First-principles data

1. CaYS₂ (P4/mmm), (110) surface plane, 11.0 Å film: LDA (remark: doubtful) WF 2.48 eV
2. Sr₂CN₂F₂ (P3̄m1): PBEsol electron effective mass 0.61 m0
3. Ta₂Nb₅ (R3̄m): HSE06 (remark: doubtful: it includes the strain energy of another functional's geometry) enthalpy of formation 0.00 eV/atom
4. LiH3S2 (C2/m): r2SCAN+D3(BJ) enthalpy of formation -0.54 eV/atom